compound & symmetry & system & functional & remark & result \\
\hline
Al-terminated NiAl(100) slab with adsorbed cyclo[CH₂CH₂CH₂CH₂CH₂] & - & - & rev-vdW-DF2 & - & ΔE_ZPE,ads -0.03 eV; net Bader charge of the adsorbate -0.12 e; ΔΦ_ads at an area of 1.0 nm² per adsorbate -0.40 eV; highest harmonic vibrational frequency of the adsorbate 2993 cm^-1 \\
polar o-Hf₀.₅Zr₀.₅O₂ with 12.5% of the cations replaced by Ti & - & biaxially strained (0%) (111) film, single Hf₁₄Zr₁₄Ti₄O₆₄ SQS, coherent polarization reversal, O-crossing path through Pbcm (cation planes traversed) & PBEsol & not checked against measurements & activation barrier for ferroelectric switching 121.8 meV per formula unit; total energy change on polarization reversal with the dopant configuration frozen 0.5 meV per formula unit; spontaneous polarization Ps (half the switched charge along c) 69.2 μC/cm2 \\
N_O near the interface of the SiO₂-capped polar faces of Al₀.₂₅Ga₀.₇₅N & - & amorphous SiO₂ on Al₀.₂₅Ga₀.₇₅N(0001) (metal polarity), interface 1, 5.6 Å into the SiO₂, Si coordination 2 & HSE06 & one site in one model; shallow levels aren't counted & lowest-energy charge state with the Fermi level at the Al₀.₂₅Ga₀.₇₅N valence band edge 1 e; stable charge state at the CBM of Al₀.₂₅Ga₀.₇₅N -1 e \\
Si(100)-(2×1), with one NH2 and one H on each dimer, and every NH2 on the same side of the row & - & etch step (*Si)2(*SiH)Si(NH2) + H2O(g) + H2O(g) → (*Si)2Si(NH2)(OH) + *SiH2 + H2O(g) (H2O breaking the Si-Si dimer bond, with a second H2O as the proton's relay), 1.18 nm² cell & r2SCAN+rVV10 & the saddle may be that of another motion & Si-O distance at the transition state (a bond that the reaction forms) 1.83 Å; O-H distance at the transition state (a bond that the reaction forms) 1.49 Å; Si-H distance at the transition state (a bond that the reaction forms) 2.43 Å; transition-state O-H bond length, shorter of the two bonds broken 0.98 Å; transition-state O-H bond length, longer of the two bonds broken 1.04 Å; TS bond distance of the Si–Si bond cleaved in the reaction 3.61 Å \\
bare Co(0001) & - & surface Co atom (bonded to 9 Co, and to C of the adsorbate; level with the adsorbate-free surface's top heavy atom; one of 3 alike) beside the adsorbed product of the step AlMe3 → AlMe2* + Me*, coverage 1.19 per nm² & RPBE ΔSCF on r2SCAN+rVV10 geometries & its lab check passed, but had no case like this; the product may have lower forms; about the mean of a spin-split line & cobalt 2p3/2 core-electron binding energy shift (ΔCEBE) from the same level in the substrate -0.15 eV \\
gaseous Ce(C13H28N3)3 (C13H28N3 has SMILES CC(C)N=C([N-]C(C)C)N(C(C)C)C(C)C) & - & from the P21/c crystal, 4 f.u. per primitive cell & rev-vdW-DF2 & - & total dipole moment μ_tot 0.68 D; average Ce-N bond distance 2.528 Å \\
reaction Zr(N(CH3)2)* → Zr(CH3NCH2)* + H* on Al-terminated D023-ZrAl3(110) & - & - & rev-vdW-DF2 & this method puts whole depositions too far uphill & reaction energy for separately adsorbed reactants and products 0.22 eV \\
wurtzite aluminum nitride & P6₃mc & B-Mg pair (B_Al–Mg_Al), charge +1, spin 1, about Cs symmetry, nucleus: Mg with 4 N at 1.99 to 2.35 Å, part of the defect, 2.88 Å from the atom with the most spin & r2SCAN on HSE06 geometries & - & ²⁵Mg NQCC 21.8 MHz; Voronoi spin population of the atom 0.018 electrons \\
clean Ge(111)-2×2 with adatoms & - & reaction GeH3SiH3(g) → GeH2SiH3* + H* (dissociative adsorption; GeH2SiH3 goes to the Ge rest atom and H to the Ge adatom) at an adatom and the nearest rest atom (bare Ge and bare Ge), 1.66 nm² cell & rev-vdW-DF2//r2SCAN+rVV10 & r2SCAN+rVV10 missed its lab check on barriers; a lower path may exist & Ea from the adsorbed state 0.76 eV; relative energy of the transition state (zero = separated reactants) 0.40 eV; ΔE‡_rev 1.30 eV; overall barrier height, largest energy difference between any state and a later, higher one 0.76 eV \\
ZnTe & F-43m & Sc on Zn's site, net spin 0 μB at charge +1 and 1 μB at charge 0 & DD-r2SCAN & such values missed their lab check & structural relaxation energy of the q = +1 state from the atomic positions of the q = 0 state 0.18 eV; Huang–Rhys S of the final charge state +1 after a vertical transition at the geometry of charge state 0 10; accepting-mode phonon energy ħΩ for charge state +1, along the +1/0 configuration coordinate 16 meV; structural relaxation energy of the q = 0 state from the atomic positions of the q = +1 state 0.18 eV; Huang–Rhys S of the final charge state 0 after a vertical transition at the geometry of charge state +1 10; accepting-mode phonon energy ħΩ for charge state 0, along the +1/0 configuration coordinate 16 meV \\
α-cristobalite SiO2(101) with 4.9 single silanols per nm² & - & reaction O-H* + CrCp2 → O-Cr(C5H5)* + CpH (first ligand exchange), 1.63 nm² cell & RPBE//r2SCAN+rVV10 & r2SCAN+rVV10 missed its lab check on barriers; a spin crossing wasn't calculated; the path ends above the lowest product, and the step's own rise may be far lower & ΔE‡_overall, largest rise from any state to a subsequent one, desorption step included 1.41 eV \\
adsorbate-free rutile-type GeO₂(110) & - & ordered monolayer of the alcohol C10H5F17O (R-OH → RO* + H*, R = 1H,1H,2H,2H-perfluorodecyl, H* on a surface anion), grafting density 2.8 molecules/nm², 1 per simulation cell & BEEF-vdW on rev-vdW-DF2 geometries & this kind of calculation missed its lab check; sensitive to the slab's thickness; such changes were mostly too negative & vacuum level shift ΔE_vac on coating, excluding band bending -0.04 eV \\